Crystal, Case, Functional, Spin population summed over all Hf atoms [electrons], Spin population summed over all Nb atoms [electrons], Spin population summed over all O atoms [electrons], Spin population summed over all Sc atoms [electrons]
monoclinic hafnia, "(Nb_{Hf}–Sc_{Hf}) defect complex, defect charge -1, electron spin 1/2, point symmetry ~C1", DFT-HSE06, 0.03, 0.78, 0.19, 0.00